hybrid DFT (HSE06) predicts that Cd6ZnBa (space group P4/mmm) has a minimum optical phonon frequency ω_min at the Γ point (imaginary modes negative) of 39.38 cm^-1.